{"compound": "CdMnCl4", "space_group": "P2/m", "system": "sheet, 2 layers", "method": "LDA", "maximum site-projected spin moment [Bohr magnetons]": 4.301}